DFT results

HSE06 predicts that Bi8PbInAl2Sr4 (Pmm2, orthorhombic) (remark: doubtful: it includes the strain energy of another functional's geometry) has an energy of mixing from Sr2AlInBi4 and Sr2AlPbBi4 in the Pmma structure of -2.123 meV/atom.